Simulation summary

reaction Ta((CH3)3CN)(N(CH3)2)2* → Ta(N(CH3)2)2* + (CH3)3CN* on Si-terminated TaSi2(10-12) by harmonic transition-state theory on RPBE//rev-vdW-DF2 -> base-10 logarithm of the forward reaction rate constant in s⁻¹ at 200 °C 0.1, base-10 logarithm of the forward reaction rate constant in s⁻¹ at 300 °C 2.3, base-10 logarithm of the forward reaction rate constant in s⁻¹ at 400 °C 3.9, log10 of the reverse rate coefficient in s⁻¹ per surface site at 300 °C, for unit coverages of the reacting species -2.5
elementary step CH2* + O* → CH* + OH* on Mo(111) by harmonic transition-state theory on r²SCAN+rVV10//rev-vdW-DF2 (remark: the same calculation in rev-vdW-DF2 missed its lab check on barriers) -> log10 of the forward rate constant in s⁻¹ at 200 °C, per site at unit coverages 6.4, log10 of the forward rate constant in s⁻¹ at 300 °C, per site at unit coverages 7.5, log10 of the forward rate constant in s⁻¹ at 400 °C, per site at unit coverages 8.3, log10 of the reverse rate coefficient in s⁻¹ per surface site at 300 °C, for unit coverages of the reacting species 8.2
loss of one F atom from adsorbed CF2 to the Ru(0001) surface, leaving CF* and F* by harmonic transition-state theory on RPBE//rev-vdW-DF2 -> base-10 logarithm of the forward reaction rate constant in s⁻¹ at 200 °C 11.7, base-10 logarithm of the forward reaction rate constant in s⁻¹ at 300 °C 11.9, base-10 logarithm of the forward reaction rate constant in s⁻¹ at 400 °C 12.0, log10 of the reverse rate coefficient in s⁻¹ per surface site at 300 °C, for unit coverages of the reacting species 0.8
the reaction NH3* + F* → NH2* + HF* on Rh(111) by harmonic transition-state theory on RPBE//rev-vdW-DF2 (remark: a lower minimum lies just before the saddle) -> log10 of the forward rate constant in s⁻¹ at 200 °C, per site at unit coverages 6.3, log10 of the forward rate constant in s⁻¹ at 300 °C, per site at unit coverages 7.3, log10 of the forward rate constant in s⁻¹ at 400 °C, per site at unit coverages 8.0